Calculated properties

According to r2SCAN, Al substituting for Ga, with F added, near the a-Al2O3/a-InGaZnO4 interface (6.3 Å into the amorphous InGaZnO4 from interface 1) (remark: one site in one model; shallow levels aren't counted) has a charge state stable throughout the band gap of amorphous InGaZnO4 of -1 e.